Mg2La4TlGaN2 [I4/mmm, no. 139] was studied in HISS (remark: doubtful: the cell and its end members may not have kept one structure), where its mixing enthalpy with respect to P4/mmm MgLa2TlN and P4/mmm MgLa2GaN equals 4.030 meV atom⁻¹.